Calculated properties

compound; symmetry; functional; result
CeMg2Si2-type BaPd2As2; -; r2SCAN; "plasma energy in r2SCAN 4.25 eV; resistivity at 300 K of a square wire 8 nm wide in r2SCAN 36.8 μΩ cm; phonon-limited resistivity at 77 K by Ziman's formula in r2SCAN 5.59 μΩ cm; Drude lifetime of the electrons at 300 K in r2SCAN 9.9 fs; rise of the phonon-limited resistivity with temperature at 300 K in r2SCAN 0.347 % per K; ratio of the highest to the lowest resistivity by direction 2.15"
Tm4Ir7Ge6; Im-3m; r2SCAN; "plasma energy in r2SCAN 2.64 eV; resistivity at 300 K of a square wire 8 nm wide in r2SCAN 64.8 μΩ cm; phonon-limited resistivity at 77 K by Ziman's formula in r2SCAN 6.14 μΩ cm; Drude lifetime of the electrons at 300 K in r2SCAN 17.8 fs; rise of the phonon-limited resistivity with temperature at 300 K in r2SCAN 0.362 % per K; ratio of the highest to the lowest resistivity by direction in r2SCAN 1.00"
PdSbSe; P2_13, #198; the bands' velocities (r2SCAN, with PBEsol's spin-orbit correction); plasma energy in r2SCAN 2.89 eV
TaGa2; Pnma, #62; the bands' velocities (r2SCAN, with PBEsol's spin-orbit correction); plasma energy in r2SCAN 2.92 eV
YPd2O4; I4_1/a, #88; r2SCAN; "plasma energy in r2SCAN 2.80 eV; resistivity at 300 K of a square wire 8 nm wide in r2SCAN 26.3 μΩ cm; phonon-limited resistivity at 77 K by Ziman's formula in r2SCAN 5.97 μΩ cm; Drude lifetime of the electrons at 300 K in r2SCAN 18.9 fs; rise of the phonon-limited resistivity with temperature at 300 K in r2SCAN 0.359 % per K; ratio of the highest to the lowest resistivity by direction in r2SCAN 80.15"
Sc3PS2; Immm, #71; r2SCAN; "plasma energy in r2SCAN 5.17 eV; resistivity at 300 K of a square wire 8 nm wide in r2SCAN 24.6 μΩ cm; phonon-limited resistivity at 77 K by Ziman's formula in r2SCAN 1.93 μΩ cm; Drude lifetime of the electrons at 300 K in r2SCAN 9.7 fs; rise of the phonon-limited resistivity with temperature at 300 K 0.388 % per K; ratio of the highest to the lowest resistivity by direction in r2SCAN 1.50"
Ca3Cu6Ga5; Immm, #71; r2SCAN; "plasma energy in r2SCAN 4.49 eV; resistivity at 300 K of a square wire 8 nm wide in r2SCAN 38.8 μΩ cm; phonon-limited resistivity at 77 K by Ziman's formula in r2SCAN 5.50 μΩ cm; Drude lifetime of the electrons at 300 K in r2SCAN 8.5 fs; rise of the phonon-limited resistivity with temperature at 300 K in r2SCAN 0.350 % per K; ratio of the highest to the lowest resistivity by direction 1.23"
LaPt5; P6/mmm, #191; r2SCAN; "plasma energy in r2SCAN 4.99 eV; resistivity at 300 K of a square wire 8 nm wide in r2SCAN 19.0 μΩ cm; phonon-limited resistivity at 77 K by Ziman's formula in r2SCAN 4.61 μΩ cm; Drude lifetime of the electrons at 300 K in r2SCAN 8.9 fs; rise of the phonon-limited resistivity with temperature at 300 K in r2SCAN 0.344 % per K; ratio of the highest to the lowest resistivity by direction 2.20"
ordered Hf0.5Ti0.5C; R-3m, #166; the bands' velocities (r2SCAN, with PBEsol's spin-orbit correction); plasma energy in r2SCAN 3.62 eV
SmCoIn5; P4/mmm; r2SCAN; "plasma energy in r2SCAN 4.37 eV; resistivity at 300 K of a square wire 8 nm wide in r2SCAN 26.8 μΩ cm; phonon-limited resistivity at 77 K by Ziman's formula in r2SCAN 2.44 μΩ cm; Drude lifetime of the electrons at 300 K in r2SCAN 19.6 fs; rise of the phonon-limited resistivity with temperature at 300 K in r2SCAN 0.350 % per K; ratio of the highest to the lowest resistivity by direction in r2SCAN 2.02"
AlTi4N3 MAX phase; -; r2SCAN; "plasma energy in r2SCAN 1.66 eV; resistivity at 300 K of a square wire 8 nm wide in r2SCAN 99.6 μΩ cm; phonon-limited resistivity at 77 K by Ziman's formula 2.60 μΩ cm; Drude lifetime of the electrons at 300 K in r2SCAN 39.3 fs; rise of the phonon-limited resistivity with temperature at 300 K in r2SCAN 0.464 % per K; ratio of the highest to the lowest resistivity by direction in r2SCAN 1.05"
Mg2Ti5C3; R-3m; r2SCAN; "plasma energy in r2SCAN 3.31 eV; resistivity at 300 K of a square wire 8 nm wide in r2SCAN 22.8 μΩ cm; phonon-limited resistivity at 77 K by Ziman's formula in r2SCAN 1.66 μΩ cm; Drude lifetime of the electrons at 300 K in r2SCAN 22.7 fs; rise of the phonon-limited resistivity with temperature at 300 K in r2SCAN 0.428 % per K; ratio of the highest to the lowest resistivity by direction in r2SCAN 6.27"
Hg3Tl3S; P2_1/m, #11; r2SCAN; "plasma energy in r2SCAN 3.16 eV; resistivity at 300 K of a square wire 8 nm wide in r2SCAN 70.8 μΩ cm; phonon-limited resistivity at 77 K by Ziman's formula in r2SCAN 23.12 μΩ cm; Drude lifetime of the electrons at 300 K 5.16 fs; rise of the phonon-limited resistivity with temperature at 300 K in r2SCAN 0.336 % per K; ratio of the highest to the lowest resistivity by direction in r2SCAN 3.63"
ThRe2Si2; Imma, #74; r2SCAN; "plasma energy in r2SCAN 2.55 eV; resistivity at 300 K of a square wire 8 nm wide in r2SCAN 40.5 μΩ cm; phonon-limited resistivity at 77 K by Ziman's formula in r2SCAN 8.40 μΩ cm; Drude lifetime of the electrons at 300 K in r2SCAN 13.1 fs; rise of the phonon-limited resistivity with temperature at 300 K 0.377 % per K; ratio of the highest to the lowest resistivity by direction in r2SCAN 3.73"
antiperovskite Sc3InN; Pm-3m; r2SCAN; "plasma energy in r2SCAN 2.97 eV; resistivity at 300 K of a square wire 8 nm wide in r2SCAN 49.1 μΩ cm; phonon-limited resistivity at 77 K by Ziman's formula in r2SCAN 1.60 μΩ cm; Drude lifetime of the electrons at 300 K in r2SCAN 25.9 fs; rise of the phonon-limited resistivity with temperature at 300 K 0.423 % per K; ratio of the highest to the lowest resistivity by direction in r2SCAN 1.00"
Ba3Sn5; Cmcm, #63; the bands' velocities (r2SCAN, with PBEsol's spin-orbit correction); plasma energy in r2SCAN 2.01 eV
LuMgAg; P-62m, #189; the bands' velocities (r2SCAN, with PBEsol's spin-orbit correction); plasma energy in r2SCAN 4.42 eV
Y3As2Te; P-3m1, #164; r2SCAN; "plasma energy in r2SCAN 3.41 eV; resistivity at 300 K of a square wire 8 nm wide in r2SCAN 41.7 μΩ cm; phonon-limited resistivity at 77 K by Ziman's formula in r2SCAN 2.96 μΩ cm; Drude lifetime of the electrons at 300 K in r2SCAN 21.2 fs; rise of the phonon-limited resistivity with temperature at 300 K in r2SCAN 0.363 % per K; ratio of the highest to the lowest resistivity by direction in r2SCAN 2.97"
FeSi-type PtGa; -; the bands' velocities (r2SCAN, with PBEsol's spin-orbit correction); plasma energy in r2SCAN 2.93 eV
In3GeO6; Cmc2_1, #36; r2SCAN; "plasma energy in r2SCAN 3.09 eV; resistivity at 300 K of a square wire 8 nm wide in r2SCAN 59.8 μΩ cm; phonon-limited resistivity at 77 K by Ziman's formula 2.84 μΩ cm; Drude lifetime of the electrons at 300 K in r2SCAN 16.3 fs; rise of the phonon-limited resistivity with temperature at 300 K in r2SCAN 0.440 % per K; ratio of the highest to the lowest resistivity by direction in r2SCAN 1.58"
Sc2Ni3P4; P-4m2; r2SCAN; "plasma energy in r2SCAN 3.59 eV; resistivity at 300 K of a square wire 8 nm wide in r2SCAN 47.3 μΩ cm; phonon-limited resistivity at 77 K by Ziman's formula in r2SCAN 3.35 μΩ cm; Drude lifetime of the electrons at 300 K in r2SCAN 12.7 fs; rise of the phonon-limited resistivity with temperature at 300 K 0.388 % per K; ratio of the highest to the lowest resistivity by direction in r2SCAN 1.20"
TiV3Zn2C2; P3m1, #156; r2SCAN; "plasma energy in r2SCAN 2.48 eV; resistivity at 300 K of a square wire 8 nm wide in r2SCAN 85.2 μΩ cm; phonon-limited resistivity at 77 K by Ziman's formula in r2SCAN 13.15 μΩ cm; Drude lifetime of the electrons at 300 K in r2SCAN 9.4 fs; rise of the phonon-limited resistivity with temperature at 300 K in r2SCAN 0.376 % per K; ratio of the highest to the lowest resistivity by direction in r2SCAN 2.15"
PrMg5Hg2; Immm, #71; r2SCAN; "plasma energy in r2SCAN 5.09 eV; resistivity at 300 K of a square wire 8 nm wide in r2SCAN 24.1 μΩ cm; phonon-limited resistivity at 77 K by Ziman's formula in r2SCAN 3.14 μΩ cm; Drude lifetime of the electrons at 300 K in r2SCAN 12.3 fs; rise of the phonon-limited resistivity with temperature at 300 K in r2SCAN 0.348 % per K; ratio of the highest to the lowest resistivity by direction 1.52"
Sr2Pd4Tl3; Cmce; r2SCAN; "plasma energy in r2SCAN 3.69 eV; resistivity at 300 K of a square wire 8 nm wide in r2SCAN 55.5 μΩ cm; phonon-limited resistivity at 77 K by Ziman's formula in r2SCAN 9.76 μΩ cm; Drude lifetime of the electrons at 300 K in r2SCAN 8.3 fs; rise of the phonon-limited resistivity with temperature at 300 K in r2SCAN 0.340 % per K; ratio of the highest to the lowest resistivity by direction 1.29"